Calculated properties

Crystal  Symmetry  Method  Lightness (L*)  a* value  b* coordinate in CIELAB colour space  C* (CIELAB color)
hexagonal BaMo3Se3  P6_3/m  r2SCAN  68  -2  -2  3